Simulation summary

| compound | space group | system | functional | remark | result |
|---|---|---|---|---|---|
| intermetallic PdAl₂ | No. 225 | single-crystalline, (110) top surface, I ∥ [11̄0], specularity parameter p = 0 at all surfaces | r2SCAN + a Boltzmann size-effect model | not checked against measurements; its bulk resistivity comes from a calculation that missed its lab check | thin-film resistivity at 295 K (5 nm thick) 10.9 μΩ cm; thin-film resistivity at 295 K (10 nm thick) 8.82 μΩ cm; thin-film resistivity at 295 K (20 nm thick) 7.57 μΩ cm |
| fluorite-type PtAl₂ | - | (110)-oriented single crystal, current in the (110) plane at 90° to [11̄0], completely diffuse boundary scattering at the surfaces | r2SCAN + a Boltzmann size-effect model | not checked against measurements; its bulk resistivity comes from a calculation that missed its lab check | thin-film resistivity at 295 K (5 nm thick) 13.7 μΩ cm; thin-film resistivity at 295 K (10 nm thick) 10.6 μΩ cm; thin-film resistivity at 295 K (20 nm thick) 8.76 μΩ cm |
| CoSn-type NiIn | - | orientation-averaged, single crystal, diffuse surface scattering (p = 0) | PBEsol + a Boltzmann size-effect model | not checked against measurements; its bulk resistivity comes from a calculation that missed its lab check | thin-film resistivity at 295 K (5 nm thick) 41.5 μΩ cm; thin-film resistivity at 295 K (10 nm thick) 29.4 μΩ cm; thin-film resistivity at 295 K (20 nm thick) 22.6 μΩ cm; thin-film resistivity at 295 K (50 nm thick) 18.2 μΩ cm |
| γ-TiCu | - | single-crystalline, (101) top surface, I ∥ [010], specularity parameter p = 0 at all surfaces | r2SCAN + a Boltzmann size-effect model | not checked against measurements; its bulk resistivity comes from a calculation that missed its lab check | thin-film resistivity at 295 K (5 nm thick) 26.8 μΩ cm; thin-film resistivity at 295 K (10 nm thick) 21.3 μΩ cm; thin-film resistivity at 295 K (20 nm thick) 18.6 μΩ cm |